Computed values

When BaRu2O6 [#162] is calculated with DFT-r2SCAN, the gap slope with pressure is -11.3 meV/GPa, the theoretical gap slope with log volume is 1.02 eV, the theoretical least direct gap slope with log volume is 0.80 eV, the log moment slope with log volume is 0.28 and the hydrostatic bulk modulus is 90.5 GPa.

We ran DFT-r2SCAN on Cs2PaF7 [#15] and found that its gap slope with pressure is -27.3 meV/GPa, its theoretical gap slope with log volume is 0.95 eV, its theoretical least direct gap slope with log volume is 0.95 eV and its hydrostatic bulk modulus is 34.9 GPa.

We ran DFT-r2SCAN on V3Al [#225] and found that its gap slope with pressure is -8.1 meV/GPa, its theoretical gap slope with log volume is 1.20 eV, its theoretical least direct gap slope with log volume is 1.20 eV, its log moment slope with log volume is 1.22 and its hydrostatic bulk modulus is 148 GPa.

We ran r2SCAN+U on Zn2VO4 [Imma] and found that its gap slope with pressure is -3.2 meV/GPa, its theoretical gap slope with log volume is 0.57 eV, its theoretical least direct gap slope with log volume is 0.48 eV, its log moment slope with log volume is 0.35 and its hydrostatic bulk modulus is 182 GPa.

We ran r2SCAN+U on CoFeSb4O12 [#65] and found that its gap slope with pressure is 28.0 meV/GPa, its theoretical gap slope with log volume is -5.43 eV, its log moment slope with log volume is 0.05 and its hydrostatic bulk modulus is 194 GPa.

We ran DFT-r2SCAN on CuRuF6 [#2] and found that its gap slope with pressure is -27.3 meV/GPa, its theoretical gap slope with log volume is 0.78 eV, its theoretical least direct gap slope with log volume is 0.47 eV, its log moment slope with log volume is 0.02 and its hydrostatic bulk modulus is 28.7 GPa.

When C16H38Br2N2O2 [P-1] is calculated with r2SCAN+rVV10, the gap slope with pressure is 250 meV/GPa, the theoretical gap slope with log volume is -3.30 eV, the theoretical least direct gap slope with log volume is -3.88 eV and the hydrostatic bulk modulus is 13.2 GPa.

We ran r2SCAN+rVV10 on AuGa5Te8 [#5] and found that its gap slope with pressure is 12.3 meV/GPa, its theoretical gap slope with log volume is -0.46 eV, its theoretical least direct gap slope with log volume is -0.46 eV and its hydrostatic bulk modulus is 37.2 GPa.

When Ca2AgCuF8 [#2] is calculated with DFT-r2SCAN, the gap slope with pressure is -30.7 meV/GPa, the theoretical gap slope with log volume is 1.93 eV, the theoretical least direct gap slope with log volume is -0.18 eV, the log moment slope with log volume is 0.10 and the hydrostatic bulk modulus is 62.8 GPa.

We ran r2SCAN+U on Fe6OF11 [#1] and found that its gap slope with pressure is -9.0 meV/GPa, its theoretical gap slope with log volume is 1.02 eV, its log moment slope with log volume is 0.08 and its hydrostatic bulk modulus is 113 GPa.

We ran r2SCAN+U on Ti3O(PO4)3 [P21/m] and found that its gap slope with pressure is -25.9 meV/GPa, its theoretical gap slope with log volume is 1.24 eV, its theoretical least direct gap slope with log volume is 1.17 eV, its log moment slope with log volume is 0.11 and its hydrostatic bulk modulus is 47.9 GPa.

When FeTaTe2 [Cm] is calculated with r2SCAN+rVV10, the gap slope with pressure is -5.1 meV/GPa, the theoretical gap slope with log volume is 0.16 eV, the log moment slope with log volume is 0.83 and the hydrostatic bulk modulus is 32.3 GPa.